Simulation summary

compound & symmetry & case & method & remark & result \\
\hline
Pd2AuSn & Fm-3m & - & r²SCAN+rVV10 & - & DOS near EF (about ±0.2 eV) 0.357 states/eV per atom; mean Fermi velocity ⟨vF⟩ 10.20 10⁵ m/s \\
Cd2Fe3Si & No. 166 & +2.4% biaxial strain in the (0001) plane & DFT (PBEsol) & - & average volume per atom 14.2 Å³ per atom \\
VTaC2 & No. 166 & - & PBEsol+DMFT & - & maximum PM-phase persistent d-shell moment 0.174 μ_B; maximum instantaneous local moment of a d shell 1.764 μ_B; m*/m_band 1.184 \\
In2GaSbAs2 & No. 44 & - & hybrid DFT (HSE06) & - & calculated lowest direct band-gap energy E_dir 0.438 eV \\
Mg2Zn4Se4STe & P1 & - & SCAN+rVV10 & doubtful: it includes the strain energy of another functional's geometry & formation energy -0.95 eV per atom \\
SrPd2In & R-3m & - & DFT (r2SCAN) & - & a 4.629 Å; lattice parameter c 15.51 Å; crystallographic density Dx 7.189 g/cm3; average distance from each atom to its closest neighbor 2.806 Å \\
ordered Cd0.5Mg0.5S0.25Te0.25Se0.5 & No. 38 & - & hybrid DFT (HSE06) & doubtful: it includes the strain energy of another functional's geometry & alloy formation enthalpy from the Amm2 parent compounds Cd2Mg2SSe3 and Cd2Mg2STe3 15.17 meV/atom \\
Ag2ZnSiS4 & No. 31 & - & DFT (PBEsol) & - & average volume per atom 20.1 Å³ per atom \\
Mg3Cd2ZnTe6 & P3m1 & - & LMBJ & - & me* 0.21 m0 \\
PtAl & No. 129 & - & DFT (r2SCAN) & - & average volume per atom 14.8 Å³ per atom \\
NiAs-type TiS & - & -3.6% uniaxial strain along [1-100] & hybrid DFT (HSE06) & without LO-TO splitting & highest-frequency Γ mode without LO–TO splitting 361 1/cm \\
InGaAlN3 & P3m1 & - & DFT (r2SCAN) & without LO-TO splitting & highest-frequency Γ mode without LO–TO splitting 764 1/cm \\